- Sc2HfCu (space group No. 123): r2SCAN meta-GGA plasma frequency 3.73 eV, √⟨v_F²⟩ 3.25 ×10⁵ m/s, electrical resistivity times electron MFP 12.1 ×10⁻¹⁶ Ω m², smallest intraband plasma frequency 2.95 eV, max. plasma freq. 4.07 eV, resistivity scaling figure of merit ρλ for the best axis 10.3 ×10⁻¹⁶ Ω m²
- La2ScZrO (space group No. 123): r2SCAN meta-GGA plasma frequency 2.98 eV, √⟨v_F²⟩ 4.77 ×10⁵ m/s, electrical resistivity times electron MFP 27.7 ×10⁻¹⁶ Ω m², smallest intraband plasma frequency 2.93 eV, max. plasma freq. 3.09 eV, resistivity scaling figure of merit ρλ for the best axis 26.5 ×10⁻¹⁶ Ω m²
- Ca3TaNb3N8 (space group R-3m): r2SCAN meta-GGA plasma frequency 3.50 eV, √⟨v_F²⟩ 4.85 ×10⁵ m/s, electrical resistivity times electron MFP 20.5 ×10⁻¹⁶ Ω m², smallest intraband plasma frequency 2.68 eV, max. plasma freq. 3.85 eV, resistivity scaling figure of merit ρλ for the best axis 17.5 ×10⁻¹⁶ Ω m²
- Ba2Au3InSb4 (space group No. 115): r2SCAN+rVV10 plasma frequency 4.44 eV, √⟨v_F²⟩ 8.57 ×10⁵ m/s, electrical resistivity times electron MFP 23.1 ×10⁻¹⁶ Ω m², smallest intraband plasma frequency 1.27 eV, max. plasma freq. 5.36 eV, resistivity scaling figure of merit ρλ for the best axis 16.2 ×10⁻¹⁶ Ω m²